Computed values

Crystal, Symmetry, System, Theory, "Nearest-neighbour Pt–P distance, charge state +1 [angstrom]", "Nearest-neighbour Pt–P distance, charge state 0 [angstrom]"
Ga₃AlP₄, "P4̄3m, #215", "platinum interstitial (Ptᵢ), ordered alloy", HSE06 hybrid DFT, 2.24, 2.34